Computed values

1. rhombohedral GaIn$_3$P$_4$ in R$\bar{3}$m, rhombohedral: HISS mean density of states in a window of roughly ±0.2 eV centred on E$_F$ 0.385 states/eV per atom